Q: What does LDA give for Br substituting for Te (next to 1 Mo and 2 Re) in MoReS2Te2 in Imm2 (1 in 8)?
A: The near-Fermi-level density of states (DOS, window half-width ≈ 0.4 eV) is 0.336 states/eV per atom.

Q: What does LDA give for a neutral selenium vacancy in Sb1 Se1 Th1 in P4/nmm, #129 (cell size N_atoms = 24)?
A: The near-Fermi-level density of states (DOS, window half-width ≈ 0.4 eV) is 0.645 states/eV per atom.

Task: estimate the PBEsol result for F8 Pb3 Sn1 in Pm-3m, #221.
Answer: conduction-band effective mass 0.68 mₑ

Q: What does PBEsol give for the (110) facet of F3 I1 Sn2 in Cmcm, #63 (film thickness 4.1 Å)?
A: The average distance from each atom to its closest neighbor is 2.289 Å, the height difference between the highest and lowest nuclei in the film is 2.531 Å and the min. internuclear distance is 2.096 Å.